According to r²SCAN, the LiRh3Y2 (11-20) surface (R-3m) has a workfunction of 3.7 eV. At the r²SCAN level, the (0001) surface of Ca2Ir3Si (R-3m) shows a workfunction of 2.5 eV. According to r²SCAN, the OsPtSi (101) surface (Pnma) has a workfunction of 5.1 eV. According to GGA-PBE, the In5Pt2 (010) surface (Cmcm) has a workfunction of 3.7 eV. According to GGA-PBE, the (211) surface of ThAs (Pm-3m) has a workfunction of 3.3 eV. At the r²SCAN level, the (011) surface of Ti3Pt5 (Ibam) shows a workfunction of 4.7 eV. At the GGA-PBE level, the (010) facet of LuGe (lutetium monogermanide) (Cmcm) shows a workfunction of 2.9 eV. At the r2SCAN+rVV10 level, the (211) surface of Sr3NPo (Pm-3m) shows a workfunction of 2.6 eV. At the GGA-PBE level, the GaRe (001) surface (P4/nmm) shows a workfunction of 3.0 eV. According to GGA-PBE, the AgAuLa2 (111) surface (Fm-3m) has a workfunction of 2.8 eV. At the r²SCAN level, the (101) surface of CeRhGe (Pnma) shows a workfunction of 2.3 eV. At the r²SCAN level, the GaSbZr (001) surface (I4/mmm) shows a workfunction of 4.2 eV.